- ZrO2(-111) (monoclinic, hydroxylated, bridging OH at 4.5 nm⁻²), C atom (bonded to 3 H and C) of intact adsorbed EtOH, coverage 0.75 per nm²: r²SCAN on r²SCAN+rVV10 geometries (remark: a bond of the surface opens) C Bader charge (ground state) 0.01 e, Bader charge on C in the core-hole state, including the charge of the hole -1.10 e, extra electrons in the adsorbate's Bader volumes with the core hole relative to the ground state (overestimate of charge transfer) 0.11
- sapphire (Al2O3), nearest-neighbor C_O–C_O pair, charge -2, atom: C with 4 Al at 1.89 to 2.05 Å and 1 C at 1.90 Å, part of the defect: r2SCAN net Bader charge on C in the ground state -2.17 e
- Si(100)-(2×1) with every dimer capped by one OH and one H, the OH groups aligned on one side of the row, C atom (in C9H24HfN3; bonded to 3 H and C; one of 3 alike) of the adsorbed product of the step O-H* + Hf(NEtMe)4 → O-Hf(NEtMe)3* + HNEtMe, coverage 0.85 per nm²: r²SCAN on r²SCAN+rVV10 geometries (remark: the product may have lower forms) C Bader charge (ground state) 0.01 e, Bader charge on C in the core-hole state, including the charge of the hole -1.10 e, extra electrons in the adsorbate's Bader volumes with the core hole relative to the ground state (overestimate of charge transfer) 0.09, spread of the C 1s initial-state shifts across like atoms (highest minus lowest) 0.26 eV
- dried a-SiO2 slab with a free OH coverage of 1.4 nm⁻² and strained Si exposed at the surface, C atom (in C2H5O; bonded to 3 H and C) of reacted Si(OEt)4 (split into C6H15O3Si (on O) and C2H5O (on Si)), coverage 0.69 per nm²: r²SCAN on r²SCAN+rVV10 geometries (remark: one small patch, and a learned potential made the glass; the surface is metastable, as it has a lower form; other products may be lower) C Bader charge (ground state) 0.04 e, Bader charge on C in the core-hole state, including the charge of the hole -1.11 e, extra electrons in the adsorbate's Bader volumes with the core hole relative to the ground state (overestimate of charge transfer) 0.07
- 0.25 ML O(hcp)/Ru(0001)-(2×2), C atom (bonded to 2 H and 2 C; one of 2 alike) of intact adsorbed BuNH2, coverage 0.99 per nm²: r²SCAN on r²SCAN+rVV10 geometries (remark: the hole is probably overscreened in this small cell) Bader charge on C in the core-hole state, including the charge of the hole -1.07 e, extra electrons in the adsorbate's Bader volumes with the core hole relative to the ground state (overestimate of charge transfer) 0.25
- (2×2)-O_fcc/Ir(111) at θ_O = 0.25, C atom (bonded to 2 H and C, and to Ir of the surface; one of 2 alike) of intact adsorbed C2H4, coverage 0.98 per nm²: r²SCAN on r²SCAN+rVV10 geometries C Bader charge (ground state) -0.15 e, Bader charge on C in the core-hole state, including the charge of the hole -1.19 e, extra electrons in the adsorbate's Bader volumes with the core hole relative to the ground state (overestimate of charge transfer) 0.73
- gaseous tetraethoxotitanium (Ti(OEt)4), C atom (bonded to 3 H and C; one of 4 alike), isolated molecule: r²SCAN on r²SCAN+rVV10 geometries C Bader charge (ground state) 0.01 e, Bader charge on C in the core-hole state, including the charge of the hole -1.09 e, spread of the C 1s initial-state shifts across like atoms (highest minus lowest) 0.20 eV
- Mo(110)-(2×1)-O (θ = 1/2, 3-fold hollow sites), C atom (bonded to H and 2 C; one of 3 alike) of intact adsorbed pyridine, coverage 0.89 per nm²: r²SCAN on r²SCAN+rVV10 geometries C Bader charge (ground state) 0.00 e, Bader charge on C in the core-hole state, including the charge of the hole -1.26 e, extra electrons in the adsorbate's Bader volumes with the core hole relative to the ground state (overestimate of charge transfer) 0.83, spread of the C 1s initial-state shifts across like atoms (highest minus lowest) 0.28 eV
- clean m-HfO2(-111), C atom (in C9H17HfN2; bonded to 3 H and N; one of 4 alike) of the adsorbed product of the step HfCp(NMe2)3 → Hf(C5H5)(NMe2)2* + NMe2*, coverage 0.76 per nm²: r²SCAN on r²SCAN+rVV10 geometries (remark: the product may have lower forms) C Bader charge (ground state) 0.32 e, Bader charge on C in the core-hole state, including the charge of the hole -0.80 e, extra electrons in the adsorbate's Bader volumes with the core hole relative to the ground state (overestimate of charge transfer) 0.16, spread of the C 1s initial-state shifts across like atoms (highest minus lowest) 0.31 eV
- clean (110) surface of RuAl, C atom (bonded to H, 2 C and Ru; C-C 1.42 to 1.43 Å, C-Ru 2.22 Å; one of 3 alike) of intact adsorbed Ru(EtCp)2, coverage 1.00 per nm²: r²SCAN on r²SCAN+rVV10 geometries (remark: partly dissociated, with a bond stretched by over 18%; at best metastable, as a reacted form is lower; a charge-transfer final state, so the main line may lie higher) Bader charge on C in the core-hole state, including the charge of the hole -1.23 e, extra electrons in the adsorbate's Bader volumes with the core hole relative to the ground state (overestimate of charge transfer) 0.90
- clean (110) surface of NiAl, C atom (bonded to 3 H and O) of intact adsorbed SiMe3(OMe), coverage 1.08 per nm²: r²SCAN on r²SCAN+rVV10 geometries (remark: the hole is probably overscreened in this small cell) Bader charge on C in the core-hole state, including the charge of the hole -0.64 e, extra electrons in the adsorbate's Bader volumes with the core hole relative to the ground state (overestimate of charge transfer) 0.39
- dimerized (100) surface of Si0.5Ge0.5 with (2×1) periodicity and one hydrogen atom adsorbed on each dimer atom, C atom (bonded to 2 N, and to Si of the surface) of intact adsorbed 1,3-dimethylimidazol-2-ylidene, coverage 0.82 per nm²: r²SCAN on r²SCAN+rVV10 geometries (remark: one random arrangement of the alloy; at best metastable, as a reacted form is lower; a bond of the surface opens; less sure, as electrons probably drifted into a level that the hole pulls down) Bader charge on C in the core-hole state, including the charge of the hole -0.34 e, extra electrons in the adsorbate's Bader volumes with the core hole relative to the ground state (overestimate of charge transfer) 0.36
- bare Co(0001), C atom (bonded to 3 H and O) of intact adsorbed MeOH, coverage 1.19 per nm²: r²SCAN on r²SCAN+rVV10 geometries C Bader charge (ground state) 0.46 e, Bader charge on C in the core-hole state, including the charge of the hole -0.65 e, extra electrons in the adsorbate's Bader volumes with the core hole relative to the ground state (overestimate of charge transfer) 0.40
- bare (0001)-oriented β-Si3N4 surface, C atom (in C4H11NSi; bonded to 3 H and N; C-N 1.51 Å) of reacted SiMe3(NMe2) (split into C4H11NSi (on N and Si), H (on N) and CH3 (on Si)), coverage 0.67 per nm²: r²SCAN on r²SCAN+rVV10 geometries (remark: the surface is metastable, as it has a lower form; other products may be lower) C Bader charge (ground state) 0.24 e, Bader charge on C in the core-hole state, including the charge of the hole -0.81 e, extra electrons in the adsorbate's Bader volumes with the core hole relative to the ground state (overestimate of charge transfer) 0.17